DFT results

rVV10 run on Al5N4As (R-3m, no. 166) finished: density of states N(E) averaged over approximately EF ± 0.2 eV = 0.100 states/eV per atom